Simulation summary

Compound, Symmetry, Case, Functional, Volume [Å³ per atom]
ZnCdMg2O4, No. 115, under 6 GPa, PET-OMat-S (machine-learned potential), 12.7